Simulation summary

When AgIn in C2/m is calculated with r²SCAN (remark: doubtful), the relative energy E_rel (reference: R-3m ordering) is -5.998 meV per atom.
We ran MACE-MPA-0 (machine-learned potential) on tetragonal WRu in P4/mmm, tetragonal and found that its relative energy E_rel (reference: R-3m ordering) is -114.9 meV per atom.
We ran EAM (force field) on orthorhombic MgAl in Imma, orthorhombic and found that its relative energy E_rel (reference: R-3m ordering) is 1.320 meV per atom.
We ran PBEsol on CoNiSi4 in P4/mmm (remark: doubtful: it includes the strain energy of another functional's geometry) and found that its relative energy E_rel (reference: R-3m ordering) is -3.361 meV per atom.
We ran revPBE on orthorhombic Sn2SSe in Imma, orthorhombic and found that its relative energy E_rel (reference: R-3m ordering) is 4.450 meV per atom.
We ran MS2 on cubic TiNbC2 in Fd-3m, cubic (remark: doubtful: it includes the strain energy of another functional's geometry) and found that its relative energy E_rel (reference: R-3m ordering) is 0.498 meV per atom.
We ran RPBE on orthorhombic CoFe in Imma, orthorhombic (remark: doubtful: it includes the strain energy of another functional's geometry) and found that its relative energy E_rel (reference: R-3m ordering) is 4.941 meV per atom.
When orthorhombic SnGeTe2 in Imma, orthorhombic is calculated with PBE (remark: doubtful: it includes the strain energy of another functional's geometry), the relative energy E_rel (reference: R-3m ordering) is 12.84 meV per atom.